Relaxed structures from a DFT study of these cases:
- the reaction Ru(cymene)(chd·H)* + H2 → Ru(chd·H)(H2)* + cymene (with the co-reactant's H-H bond parted) on AlN(0001), with NH2 on three in four of the top Al atoms and NH3 on the rest, carrying the product of N-H* + Ru(cymene)(chd) → N-Ru(cymene)(chd·H)*
- the reaction Ru(cymene)(chd·H)* + H2 → RuH(cymene)* + chd·H2 on AlN(0001), with NH2 on three in four of the top Al atoms and NH3 on the rest, carrying the product of N-H* + Ru(cymene)(chd) → N-Ru(cymene)(chd·H)*

They can include metastable forms and reference structures, such as a clean host or a free molecule. Learned potentials proposed many of the starting structures, and made any amorphous part.

A slab (Al48C16H58N60Ru), relaxed in r2SCAN+rVV10 with the first 57 atoms held:
183
Lattice="10.7517 0 0 -5.3759 9.3113 0 0 0 32.5" pbc="T T F"
H 1.787 0.009 6
H -0.886 1.552 6
H 1.786 3.095 6
H 7.163 3.113 6
H 4.49 4.656 6
H 1.787 6.216 6
H 7.163 6.199 6
H -0.885 7.759 6
H 1.787 9.303 6
N 7.169 0.002 7.022
N 4.48 1.552 7.023
N 9.854 1.552 7.022
N 1.793 3.106 7.022
N 7.169 3.103 7.022
N -0.896 4.656 7.023
N 4.478 4.656 7.022
N -3.583 6.209 7.023
N 1.793 6.206 7.022
N -0.897 7.76 7.023
N 4.48 7.759 7.023
N -3.583 9.31 7.023
Al 3.621 0.063 7.587
Al 0.896 1.552 7.617
Al 6.199 1.552 7.587
Al 3.62 3.04 7.587
Al -1.755 3.167 7.587
Al 0.823 4.656 7.587
Al 6.272 4.656 7.617
Al -1.755 6.144 7.587
Al 3.62 6.271 7.587
Al 0.896 7.76 7.617
Al 6.199 7.759 7.587
Al 3.621 9.248 7.587
N 3.584 0 9.482
N 8.96 0 9.482
N 0.896 1.552 9.482
N 6.272 1.552 9.482
N -1.792 3.104 9.482
N 3.584 3.104 9.482
N 0.896 4.656 9.482
N 6.272 4.656 9.482
N -1.792 6.208 9.482
N 3.584 6.208 9.482
N -4.48 7.759 9.482
N 0.896 7.759 9.482
Al 1.792 0 10.07
Al 7.168 0 10.07
Al -0.896 1.552 10.07
Al 4.48 1.552 10.07
Al 1.792 3.104 10.07
Al 7.168 3.104 10.07
Al -0.896 4.656 10.07
Al 4.48 4.656 10.07
Al -3.584 6.208 10.07
Al 1.792 6.208 10.07
Al -0.896 7.759 10.07
Al 4.48 7.759 10.07
N -0.892 1.552 11.948
N 7.166 3.109 11.949
N 1.786 6.211 11.947
N 7.165 6.202 11.945
N 1.795 0.005 11.953
N 7.163 0 11.954
N 4.481 1.553 11.954
N 1.799 3.1 11.952
N 4.481 4.646 11.957
N -0.895 4.657 11.954
N -0.897 7.766 11.952
N 4.479 7.757 11.952
Al 3.588 0.01 12.585
Al 8.958 0.002 12.555
Al 0.899 1.556 12.574
Al 6.267 1.561 12.568
Al 3.588 3.091 12.597
Al 8.957 3.102 12.557
Al 0.904 4.65 12.559
Al 6.272 4.655 12.58
Al -1.796 6.215 12.555
Al 3.579 6.198 12.553
Al -4.474 7.758 12.55
Al 0.89 7.759 12.571
N 8.954 -0.001 14.441
N 0.893 1.557 14.445
N 6.28 1.571 14.448
N -1.789 3.109 14.438
N 0.905 4.646 14.439
N -1.797 6.216 14.433
N 3.574 6.199 14.429
N 6.271 7.753 14.424
N 3.586 0.013 14.475
N 3.596 3.076 14.494
N 6.274 4.658 14.457
N 0.887 7.763 14.451
Al 7.143 0.015 15.021
Al -0.891 4.665 14.966
Al 4.478 7.752 14.964
Al 4.523 1.528 15.143
Al -0.897 1.562 15.051
Al 1.798 3.09 15.092
Al 7.179 3.119 15.081
Al 4.483 4.648 15.065
Al 1.787 6.209 15.055
Al 7.162 6.211 15.067
Al -0.901 7.762 15.073
Al -3.604 9.307 15.053
N 7.198 0.008 16.911
N 9.762 1.522 16.902
N 1.777 3.159 16.948
N 7.284 3.247 16.935
N 4.515 4.601 16.905
N -0.929 4.758 16.909
N 7.062 6.24 16.931
N 1.802 6.275 16.918
N 4.478 7.639 16.907
N -0.947 7.668 16.937
N -3.8 9.294 16.871
H 8.11 0.475 17.064
N 4.691 1.462 17.09
H 2.008 8.339 17.134
H -1.794 4.282 17.221
H -0.969 5.769 17.168
H 3.651 7.102 17.208
H 5.353 7.137 17.166
H -0.163 1.073 17.287
H 4.632 2.459 17.327
H 6.384 3.498 17.335
H -0.093 4.338 17.317
H 5.233 5.17 17.337
H 1.85 5.324 17.286
H 7.163 5.293 17.291
H 0.931 6.635 17.295
H -1.772 8.17 17.26
H 1.8 0.832 17.364
H 3.805 1.074 17.403
H 7.538 2.399 17.43
H 3.657 4.859 17.372
H -2.933 6.743 17.377
H -0.203 8.178 17.415
H 4.484 8.55 17.358
H -1.21 2.336 17.453
H 1.081 2.63 17.454
H 2.642 3.115 17.469
H -3.796 8.511 17.504
Ru 6.09 0.667 18.671
H 8.653 0.751 18.783
H 2.741 0.894 18.792
H 4.38 3.49 18.838
H 2.166 7.762 18.806
H 0.021 1.695 19.577
C 8.115 0.392 19.657
C 2.13 8.42 19.667
C 3.111 0.947 19.813
C 4.447 3.12 19.862
C 4.436 0.237 19.992
H 8.602 2.902 19.964
H 2.297 2.951 19.951
C 5.659 2.25 20.083
H 0.226 3.325 20.246
H 1.901 5.707 20.229
H -1.007 8.481 20.196
C 3.174 2.399 20.291
H 2.36 0.407 20.403
H 6.562 2.785 20.362
C -0.161 2.324 20.453
H 4.566 4.024 20.475
H 0.308 6.4 20.473
C 5.472 0.958 20.643
C 9.103 2.397 20.802
C 8.49 1.019 20.888
C 1.324 6.371 20.882
C 1.925 7.742 20.909
H 0.409 1.906 21.285
H 6.121 0.523 21.379
H 3.142 2.391 21.387
H -1.487 4.263 21.878
H 1.282 5.925 21.876
C 8.303 0.331 22.059
C -1.85 3.247 22.052
C 2.344 8.346 22.067
H 7.85 3.301 22.339
H -1.288 2.844 22.899
H 8.591 0.775 23.005
H 2.228 7.828 23.014

A slab (Al48C16H60N60Ru), relaxed in r2SCAN+rVV10 with the first 57 atoms held:
185
Lattice="10.7517 0 0 -5.3759 9.3113 0 0 0 32.5" pbc="T T F"
H 1.787 0.009 6
H -0.886 1.552 6
H 1.786 3.095 6
H 7.163 3.113 6
H 4.49 4.656 6
H 1.787 6.216 6
H 7.163 6.199 6
H -0.885 7.759 6
H 1.787 9.303 6
N 7.169 0.002 7.022
N 4.48 1.552 7.023
N 9.854 1.552 7.022
N 1.793 3.106 7.022
N 7.169 3.103 7.022
N -0.896 4.656 7.023
N 4.478 4.656 7.022
N -3.583 6.209 7.023
N 1.793 6.206 7.022
N -0.897 7.76 7.023
N 4.48 7.759 7.023
N -3.583 9.31 7.023
Al 3.621 0.063 7.587
Al 0.896 1.552 7.617
Al 6.199 1.552 7.587
Al 3.62 3.04 7.587
Al -1.755 3.167 7.587
Al 0.823 4.656 7.587
Al 6.272 4.656 7.617
Al -1.755 6.144 7.587
Al 3.62 6.271 7.587
Al 0.896 7.76 7.617
Al 6.199 7.759 7.587
Al 3.621 9.248 7.587
N 3.584 0 9.482
N 8.96 0 9.482
N 0.896 1.552 9.482
N 6.272 1.552 9.482
N -1.792 3.104 9.482
N 3.584 3.104 9.482
N 0.896 4.656 9.482
N 6.272 4.656 9.482
N -1.792 6.208 9.482
N 3.584 6.208 9.482
N -4.48 7.759 9.482
N 0.896 7.759 9.482
Al 1.792 0 10.07
Al 7.168 0 10.07
Al -0.896 1.552 10.07
Al 4.48 1.552 10.07
Al 1.792 3.104 10.07
Al 7.168 3.104 10.07
Al -0.896 4.656 10.07
Al 4.48 4.656 10.07
Al -3.584 6.208 10.07
Al 1.792 6.208 10.07
Al -0.896 7.759 10.07
Al 4.48 7.759 10.07
N 4.48 1.552 11.949
N 1.792 3.102 11.945
N 7.167 3.107 11.949
N 1.792 6.214 11.947
N -3.583 9.309 11.949
N 1.79 9.309 11.95
N -0.894 1.557 11.954
N -0.899 4.657 11.961
N 4.486 4.654 11.952
N 7.162 6.199 11.953
N -0.894 7.761 11.952
N 4.483 7.759 11.958
Al 3.584 0.005 12.571
Al 8.959 0.003 12.556
Al 0.904 1.55 12.567
Al 6.27 1.556 12.558
Al 3.584 3.102 12.567
Al 8.95 3.104 12.571
Al 6.271 4.648 12.59
Al 0.903 4.657 12.555
Al -1.801 6.215 12.563
Al 3.584 6.201 12.561
Al -4.472 7.756 12.571
Al 0.894 7.76 12.574
N 8.958 0.004 14.439
N 0.907 1.547 14.435
N 6.273 1.557 14.432
N 3.581 3.101 14.442
N 0.902 4.663 14.431
N -1.803 6.217 14.444
N 3.584 6.207 14.443
N 3.587 0.01 14.453
N 8.945 3.11 14.47
N 6.269 4.633 14.475
N -4.472 7.748 14.458
N 0.894 7.763 14.453
Al 7.151 0.012 15.04
Al -0.882 1.558 15.039
Al 4.494 1.561 15.047
Al -0.893 4.669 14.969
Al 4.483 7.762 14.975
Al 1.795 0.002 15.084
Al 1.785 3.097 15.066
Al 7.146 3.082 15.111
Al 4.468 4.653 15.074
Al 1.795 6.216 15.067
Al 7.168 6.183 15.099
Al -0.898 7.765 15.06
N 7.188 0.097 16.916
N 9.881 1.494 16.889
N 1.66 3.195 16.915
N 4.416 4.63 16.896
N -0.774 4.762 16.903
N 7.163 6.123 16.937
N 1.875 6.338 16.929
N -0.862 7.656 16.919
N 4.399 7.718 16.925
N -3.728 9.207 16.923
N 4.489 1.592 16.955
N 7.166 2.9 17.028
H 8.113 0.5 17.11
H -0.044 0.932 17.13
H -0.732 5.778 17.145
H 3.881 0.818 17.209
H 3.967 2.42 17.23
H 0.11 4.272 17.176
H 3.496 7.247 17.166
H 8.093 2.546 17.256
H 2.504 3.612 17.301
H 1.012 6.69 17.333
H 5.188 7.184 17.291
H -1.752 7.945 17.313
H -3.764 8.263 17.297
H -0.197 8.303 17.338
H 1.865 8.466 17.292
H -0.685 2.374 17.354
H 1.464 2.362 17.449
H -1.576 4.373 17.385
H 2.036 5.453 17.394
H 6.438 5.628 17.442
H 4.423 8.642 17.351
H 7.117 3.821 17.456
H 5.023 4.05 17.458
H 4.052 5.339 17.508
H 2.063 0.501 17.615
H -2.827 6.329 17.564
Ru 6.073 1.408 18.377
H 5.309 0.064 18.805
H 8.784 1.285 18.783
H 3.35 3.299 19.051
H -1.583 3.708 19.347
H 2.061 8.584 19.314
H 4.938 0.903 19.367
H 7.111 4.227 19.511
H 3.392 5.913 19.503
C 8.118 1.305 19.638
H 0.095 1.841 19.591
C 6.042 4.244 19.711
C 5.359 2.93 19.814
H 0.792 3.448 19.846
H 6.071 6.347 19.796
C 7.328 0.172 19.915
C 5.469 5.445 19.895
C 3.85 3.116 20.009
C 0.081 2.718 20.243
C -1.326 3.324 20.345
C 4.044 5.6 20.336
H 3.413 2.192 20.408
C 8.411 2.249 20.663
H 5.747 2.463 20.725
C 3.531 4.293 20.937
H -0.642 5.281 20.949
H -0.307 8.048 20.909
H 2.458 4.359 21.138
H 3.975 6.414 21.067
H 0.427 2.404 21.231
H 1.183 7.176 21.232
C 1.405 9.307 21.226
C -1.326 4.507 21.305
H -2.322 4.944 21.404
C 0.613 8.07 21.505
C 7.842 2.08 21.9
H 4.03 4.13 21.899
C 7.022 0.957 22.173
H -0.985 4.205 22.298
H 0.336 7.991 22.557
H 8.038 2.787 22.697
H 6.605 0.84 23.168

A slab (Al48C16H60N60Ru), relaxed in r2SCAN+rVV10 with the first 57 atoms held:
185
Lattice="10.7517 0 0 -5.3759 9.3113 0 0 0 32.5" pbc="T T F"
H 1.787 0.009 6
H -0.886 1.552 6
H 1.786 3.095 6
H 7.163 3.113 6
H 4.49 4.656 6
H 1.787 6.216 6
H 7.163 6.199 6
H -0.885 7.759 6
H 1.787 9.303 6
N 7.169 0.002 7.022
N 4.48 1.552 7.023
N 9.854 1.552 7.022
N 1.793 3.106 7.022
N 7.169 3.103 7.022
N -0.896 4.656 7.023
N 4.478 4.656 7.022
N -3.583 6.209 7.023
N 1.793 6.206 7.022
N -0.897 7.76 7.023
N 4.48 7.759 7.023
N -3.583 9.31 7.023
Al 3.621 0.063 7.587
Al 0.896 1.552 7.617
Al 6.199 1.552 7.587
Al 3.62 3.04 7.587
Al -1.755 3.167 7.587
Al 0.823 4.656 7.587
Al 6.272 4.656 7.617
Al -1.755 6.144 7.587
Al 3.62 6.271 7.587
Al 0.896 7.76 7.617
Al 6.199 7.759 7.587
Al 3.621 9.248 7.587
N 3.584 0 9.482
N 8.96 0 9.482
N 0.896 1.552 9.482
N 6.272 1.552 9.482
N -1.792 3.104 9.482
N 3.584 3.104 9.482
N 0.896 4.656 9.482
N 6.272 4.656 9.482
N -1.792 6.208 9.482
N 3.584 6.208 9.482
N -4.48 7.759 9.482
N 0.896 7.759 9.482
Al 1.792 0 10.07
Al 7.168 0 10.07
Al -0.896 1.552 10.07
Al 4.48 1.552 10.07
Al 1.792 3.104 10.07
Al 7.168 3.104 10.07
Al -0.896 4.656 10.07
Al 4.48 4.656 10.07
Al -3.584 6.208 10.07
Al 1.792 6.208 10.07
Al -0.896 7.759 10.07
Al 4.48 7.759 10.07
N 1.79 0 11.949
N 1.792 3.102 11.945
N 7.167 3.106 11.948
N 1.789 6.213 11.948
N -0.893 1.557 11.956
N 4.48 1.552 11.95
N -0.899 4.654 11.962
N 4.485 4.655 11.951
N 7.163 6.201 11.952
N -0.893 7.76 11.951
N 4.482 7.76 11.956
N 1.791 9.309 11.95
Al 3.582 0.002 12.566
Al 8.96 0.004 12.559
Al 0.903 1.552 12.573
Al 6.273 1.555 12.558
Al 3.583 3.103 12.566
Al 8.949 3.102 12.575
Al 6.273 4.649 12.586
Al 0.903 4.655 12.558
Al -1.798 6.213 12.559
Al 3.582 6.204 12.556
Al -4.473 7.756 12.569
Al 0.896 7.761 12.577
N 3.584 0.003 14.444
N 8.962 0.005 14.442
N 0.908 1.553 14.443
N 6.275 1.554 14.433
N 3.584 3.103 14.442
N 0.902 4.659 14.438
N -1.797 6.213 14.439
N 3.578 6.212 14.434
N 8.939 3.108 14.477
N 6.271 4.637 14.467
N 6.278 7.747 14.455
N 0.896 7.767 14.459
Al -0.883 1.559 15.049
Al 4.493 1.554 15.03
Al -0.895 4.664 14.973
Al 4.482 7.761 14.98
Al 1.792 0 15.084
Al 7.157 0.014 15.054
Al 1.794 3.1 15.077
Al 7.136 3.086 15.115
Al 4.469 4.663 15.055
Al 1.793 6.215 15.067
Al 7.176 6.187 15.091
Al -0.899 7.761 15.056
N 7.207 0.1 16.932
N 4.461 1.501 16.93
N 9.867 1.502 16.901
N 1.687 3.177 16.934
N -0.781 4.748 16.912
N 4.525 4.728 16.873
N 7.161 6.128 16.927
N 1.863 6.314 16.931
N -0.865 7.632 16.915
N 4.389 7.703 16.927
N -3.738 9.201 16.919
N 7.11 2.908 17.036
H 8.129 0.506 17.134
H 3.929 0.655 17.119
H -0.738 5.766 17.149
H -0.067 0.937 17.16
H 3.833 2.243 17.233
H 0.1 4.267 17.192
H 3.491 7.224 17.167
H 8.029 2.539 17.276
H 6.372 5.633 17.328
H 1.011 6.707 17.32
H 5.169 7.152 17.287
H -1.761 7.879 17.323
H -3.772 8.252 17.281
H -0.208 8.278 17.347
H 1.879 8.472 17.314
H 1.416 2.347 17.441
H -0.715 2.384 17.366
H 2.5 3.559 17.404
H 4.953 3.969 17.382
H -1.579 4.357 17.401
H 1.946 5.411 17.383
H 4.417 8.619 17.368
H 7.078 3.831 17.463
H 3.888 5.195 17.497
H 2.076 0.482 17.609
H -2.858 6.261 17.604
Ru 6.016 1.394 18.373
H 5.321 0.004 18.804
H 8.714 1.512 18.853
H 4.062 3.107 18.857
H 5.992 4.671 18.959
H 2.167 8.705 19.331
H 4.948 0.763 19.369
H -0.095 2.42 19.535
H -2.039 4.049 19.491
C 4.891 2.878 19.552
C 8.03 1.473 19.692
C 7.344 0.269 19.943
H 0.394 4.078 19.921
C 5.616 4.189 19.862
H 3.792 5.328 20.102
C -0.208 3.23 20.26
C -1.676 3.637 20.446
H 6.483 3.961 20.479
C 4.735 5.168 20.642
C 8.211 2.428 20.736
H 5.221 6.146 20.736
H 3.786 1.405 20.806
C 4.2 2.414 20.803
H -0.251 8.016 20.861
C 6.768 0.033 21.229
H 0.209 2.881 21.207
H -1.19 5.616 21.157
H 1.272 7.2 21.176
C -1.769 4.749 21.485
C 0.662 8.062 21.466
H -2.799 5.071 21.652
C 4.023 3.146 21.908
C 7.643 2.179 21.96
C 4.436 4.583 22.02
C 6.911 0.994 22.195
H -1.354 4.425 22.442
H 3.649 5.156 22.523
H 0.377 7.945 22.512
H 5.324 4.676 22.662
H 3.527 2.699 22.766
H 7.754 2.89 22.77
H 6.468 0.835 23.173

A slab (Al48C16H58N60Ru), relaxed in r2SCAN+rVV10 with the first 57 atoms held:
183
Lattice="10.7517 0 0 -5.3759 9.3113 0 0 0 32.5" pbc="T T F"
H 1.787 0.009 6
H -0.886 1.552 6
H 1.786 3.095 6
H 7.163 3.113 6
H 4.49 4.656 6
H 1.787 6.216 6
H 7.163 6.199 6
H -0.885 7.759 6
H 1.787 9.303 6
N 7.169 0.002 7.022
N 4.48 1.552 7.023
N 9.854 1.552 7.022
N 1.793 3.106 7.022
N 7.169 3.103 7.022
N -0.896 4.656 7.023
N 4.478 4.656 7.022
N -3.583 6.209 7.023
N 1.793 6.206 7.022
N -0.897 7.76 7.023
N 4.48 7.759 7.023
N -3.583 9.31 7.023
Al 3.621 0.063 7.587
Al 0.896 1.552 7.617
Al 6.199 1.552 7.587
Al 3.62 3.04 7.587
Al -1.755 3.167 7.587
Al 0.823 4.656 7.587
Al 6.272 4.656 7.617
Al -1.755 6.144 7.587
Al 3.62 6.271 7.587
Al 0.896 7.76 7.617
Al 6.199 7.759 7.587
Al 3.621 9.248 7.587
N 3.584 0 9.482
N 8.96 0 9.482
N 0.896 1.552 9.482
N 6.272 1.552 9.482
N -1.792 3.104 9.482
N 3.584 3.104 9.482
N 0.896 4.656 9.482
N 6.272 4.656 9.482
N -1.792 6.208 9.482
N 3.584 6.208 9.482
N -4.48 7.759 9.482
N 0.896 7.759 9.482
Al 1.792 0 10.07
Al 7.168 0 10.07
Al -0.896 1.552 10.07
Al 4.48 1.552 10.07
Al 1.792 3.104 10.07
Al 7.168 3.104 10.07
Al -0.896 4.656 10.07
Al 4.48 4.656 10.07
Al -3.584 6.208 10.07
Al 1.792 6.208 10.07
Al -0.896 7.759 10.07
Al 4.48 7.759 10.07
N 4.477 1.552 11.947
N 1.792 3.103 11.945
N 7.167 3.107 11.949
N 1.792 6.212 11.947
N -3.583 9.309 11.95
N 1.789 9.308 11.949
N -0.893 1.559 11.953
N -0.9 4.658 11.963
N 4.485 4.653 11.951
N 7.164 6.199 11.955
N -0.895 7.761 11.952
N 4.484 7.758 11.956
Al 3.585 0.004 12.573
Al 8.961 0.003 12.551
Al 0.904 1.55 12.567
Al 6.267 1.556 12.551
Al 3.583 3.103 12.568
Al 8.951 3.105 12.573
Al 6.271 4.649 12.588
Al 0.902 4.657 12.559
Al -1.798 6.217 12.57
Al 3.584 6.201 12.56
Al -4.471 7.755 12.571
Al 0.893 7.757 12.573
N 8.963 0.006 14.43
N 0.908 1.544 14.433
N 6.266 1.556 14.422
N 3.579 3.102 14.443
N 0.9 4.662 14.436
N 3.586 6.209 14.441
N 0.892 7.759 14.45
N 3.59 0.01 14.457
N 8.943 3.111 14.477
N 6.269 4.632 14.471
N -1.798 6.221 14.458
N -4.471 7.745 14.458
Al 7.152 0.011 15.022
Al -0.88 1.556 15.041
Al 4.49 1.566 15.049
Al -0.893 4.67 14.983
Al 4.483 7.764 14.972
Al 1.783 3.095 15.069
Al 7.138 3.076 15.093
Al 4.465 4.654 15.074
Al 1.797 6.216 15.069
Al 7.168 6.18 15.101
Al -0.891 7.771 15.077
Al -3.579 9.309 15.082
N 7.171 0.093 16.881
N 9.888 1.491 16.891
N 1.651 3.182 16.917
N 4.387 4.606 16.894
N -0.761 4.755 16.922
N 7.168 6.085 16.935
N 1.894 6.343 16.923
N -0.84 7.68 16.945
N 4.401 7.727 16.923
N -3.717 9.208 16.921
N 4.508 1.591 16.963
N 7.182 2.862 17.027
H 8.093 0.482 17.103
H -0.036 0.927 17.129
H 4.092 0.693 17.21
H 8.122 2.518 17.222
H 0.131 4.264 17.178
H -0.714 5.766 17.166
H 3.497 7.252 17.162
H 1.836 8.455 17.243
H 3.832 2.283 17.275
H 2.478 3.634 17.3
H 5.194 7.208 17.302
H -3.755 8.269 17.303
H 4.409 8.654 17.343
H -0.667 2.369 17.355
H 4.93 3.931 17.419
H -1.551 4.367 17.426
H 2.164 5.486 17.389
H 6.442 5.605 17.45
H 1.035 6.643 17.371
H -1.729 7.947 17.355
H -0.156 8.299 17.377
H 1.471 2.35 17.46
H 7.126 3.78 17.465
H 4.23 5.371 17.526
H 2.143 0.49 17.579
H -2.839 6.333 17.568
Ru 6.145 1.537 18.33
H 8.841 1.286 18.846
H 3.327 3.329 18.976
H 1.979 8.621 19.127
H 7.071 4.379 19.515
H 3.272 5.899 19.519
C 8.079 1.307 19.616
H -1.579 3.72 19.605
C 7.168 0.213 19.707
H 0.013 1.766 19.726
C 5.362 3.012 19.713
C 5.994 4.353 19.687
C 3.846 3.116 19.917
C 5.374 5.524 19.91
H 5.939 6.454 19.87
H 0.748 3.31 20.167
H 3.453 2.158 20.278
C 3.937 5.592 20.344
H -0.624 8.118 20.306
C -0.001 2.572 20.462
H 5.762 2.539 20.614
C -1.388 3.222 20.569
C 8.288 2.169 20.718
C 6.43 0.024 20.923
C 3.489 4.24 20.898
H 0.765 7.213 20.879
C 0.179 8.124 21.05
H 2.418 4.255 21.118
H 3.823 6.374 21.103
H 0.295 2.15 21.426
H -0.643 5.056 21.429
C -1.395 4.295 21.648
H -2.369 4.785 21.72
H 4.01 4.06 21.845
C 7.548 1.977 21.868
C 6.634 0.903 21.963
H -0.275 8.054 22.038
H -1.154 3.869 22.625
H 7.674 2.633 22.72
H 6.089 0.759 22.891

A slab (Al48C10H50N60Ru), relaxed in r2SCAN+rVV10 with the first 57 atoms held:
169
Lattice="10.7517 0 0 -5.3759 9.3113 0 0 0 32.5" pbc="T T F"
H 1.787 0.009 6
H -0.886 1.552 6
H 1.786 3.095 6
H 7.163 3.113 6
H 4.49 4.656 6
H 1.787 6.216 6
H 7.163 6.199 6
H -0.885 7.759 6
H 1.787 9.303 6
N 7.169 0.002 7.022
N 4.48 1.552 7.023
N 9.854 1.552 7.022
N 1.793 3.106 7.022
N 7.169 3.103 7.022
N -0.896 4.656 7.023
N 4.478 4.656 7.022
N -3.583 6.209 7.023
N 1.793 6.206 7.022
N -0.897 7.76 7.023
N 4.48 7.759 7.023
N -3.583 9.31 7.023
Al 3.621 0.063 7.587
Al 0.896 1.552 7.617
Al 6.199 1.552 7.587
Al 3.62 3.04 7.587
Al -1.755 3.167 7.587
Al 0.823 4.656 7.587
Al 6.272 4.656 7.617
Al -1.755 6.144 7.587
Al 3.62 6.271 7.587
Al 0.896 7.76 7.617
Al 6.199 7.759 7.587
Al 3.621 9.248 7.587
N 3.584 0 9.482
N 8.96 0 9.482
N 0.896 1.552 9.482
N 6.272 1.552 9.482
N -1.792 3.104 9.482
N 3.584 3.104 9.482
N 0.896 4.656 9.482
N 6.272 4.656 9.482
N -1.792 6.208 9.482
N 3.584 6.208 9.482
N -4.48 7.759 9.482
N 0.896 7.759 9.482
Al 1.792 0 10.07
Al 7.168 0 10.07
Al -0.896 1.552 10.07
Al 4.48 1.552 10.07
Al 1.792 3.104 10.07
Al 7.168 3.104 10.07
Al -0.896 4.656 10.07
Al 4.48 4.656 10.07
Al -3.584 6.208 10.07
Al 1.792 6.208 10.07
Al -0.896 7.759 10.07
Al 4.48 7.759 10.07
N 1.789 0 11.947
N 4.477 1.553 11.949
N 1.791 3.102 11.946
N 7.167 3.109 11.949
N 4.484 4.656 11.948
N 1.792 9.306 11.949
N -0.893 1.552 11.954
N -0.896 4.657 11.959
N 1.792 6.215 11.953
N 7.164 6.203 11.951
N -0.89 7.758 11.951
N 4.48 7.759 11.962
Al 6.272 1.551 12.547
Al 8.957 0.003 12.566
Al 0.902 1.552 12.574
Al 3.582 3.108 12.565
Al 8.957 3.101 12.563
Al 0.904 4.657 12.559
Al 6.268 4.655 12.583
Al -1.799 6.214 12.564
Al 3.584 6.2 12.568
Al -4.474 7.757 12.571
Al 0.896 7.762 12.582
Al -1.795 9.308 12.561
N 6.274 1.55 14.417
N 0.906 1.552 14.445
N 3.582 3.11 14.441
N 0.904 4.662 14.438
N -1.8 6.214 14.448
N -1.794 9.306 14.433
N 8.953 0.005 14.457
N 8.956 3.106 14.453
N 6.265 4.646 14.462
N 3.585 6.201 14.454
N 6.275 7.75 14.456
N 0.898 7.77 14.47
Al 4.485 1.551 15.001
Al -0.893 4.663 14.97
Al 4.483 7.76 14.984
Al 1.795 0 15.083
Al 7.147 0.021 15.064
Al -0.883 1.561 15.06
Al 1.792 3.1 15.077
Al 7.15 3.09 15.056
Al 4.476 4.651 15.092
Al 1.795 6.215 15.074
Al 7.17 6.19 15.097
Al -0.898 7.764 15.074
N 4.461 1.492 16.876
N 9.862 1.473 16.915
N 7.139 2.964 16.93
N 1.686 3.177 16.936
N -0.774 4.744 16.905
N 4.516 4.678 16.933
N 7.124 6.154 16.941
N 1.866 6.325 16.936
N -0.877 7.628 16.928
N 4.393 7.711 16.93
N -3.743 9.21 16.917
N 7.214 0.126 16.977
H 3.936 0.656 17.111
H -0.73 5.762 17.147
H 8.16 0.507 17.151
H -0.047 0.936 17.161
H 3.878 2.258 17.203
H 8.033 2.591 17.236
H 0.107 4.258 17.181
H 3.498 7.23 17.176
H 7.078 3.895 17.328
H 1.013 6.726 17.317
H 5.185 7.175 17.289
H -1.796 7.818 17.315
H -3.779 8.259 17.274
H -0.785 2.335 17.434
H 1.421 2.333 17.425
H 2.513 3.547 17.39
H -1.569 4.348 17.393
H 1.939 5.423 17.393
H 6.359 5.631 17.355
H -0.281 8.279 17.444
H 1.854 8.505 17.384
H 4.419 8.635 17.357
H 4.981 3.957 17.471
H 3.898 5.194 17.538
H 2.121 0.467 17.594
H -2.872 6.257 17.598
Ru 6.101 1.347 18.247
H 5.178 0.183 18.833
H 8.055 4.319 18.973
H 8.677 1.737 19.109
C 7.719 1.737 19.622
H 2.229 8.872 19.636
C 7.106 0.48 19.947
H -0.719 3.271 20.085
C 8.055 4.209 20.065
H -0.687 5.037 20.202
H 6.347 5.538 20.308
H -2.831 6.352 20.293
C 7.338 2.912 20.368
C -1.229 4.138 20.509
C 7.389 5.457 20.629
H -0.197 7.899 20.713
C 6.263 0.376 21.119
C 6.379 2.795 21.339
C 0.404 8.334 21.521
H -1.17 4.059 21.597
C 5.877 1.517 21.748
H 7.408 5.459 21.721
H 1.239 7.649 21.698
H 6.044 3.674 21.877
H -0.208 8.371 22.423
H 5.193 1.469 22.589
